{"compound": "CoNiGaHg", "space_group": "Pmmm", "method": "optB88-vdW", "remark": "doubtful: it includes the strain energy of another functional's geometry", "energy of mixing from CoNiGa2 and CoNiHg2 in the P4/mmm structure [meV/atom]": -3.824}
{"compound": "Co₂Ni₂Ga₃Hg", "space_group": "Fmmm", "method": "GGA-PBEsol", "energy of mixing from CoNiGa2 and CoNiHg2 in the P4/mmm structure [meV/atom]": 62.74, "Poisson's ratio (Hill average)": 0.377, "longitudinal speed of sound in a polycrystal [km/s]": 4.697, "transverse speed of sound in a polycrystal [km/s]": 2.090, "elastic Debye temperature [K]": 301.8}